{"compound": "amorphous InGaZnO4 quenched at 3 K/ps", "system": "Zn atom (bonded to 5 O; 2.83 Å from the defect) at an O vacancy (charge +2; the missing O was bonded to 1 In, 1 Ga and 1 Zn; nearest metals Zn at 2.3 Å, Zn at 2.8 Å, Ga at 3.0 Å, Ga at 3.0 Å and In at 3.2 Å)", "method": "HSE06 on r2SCAN geometries", "remark": "such values missed their lab check; a learned potential made the glass", "⁶⁷Zn C_Q [MHz]": 11.9}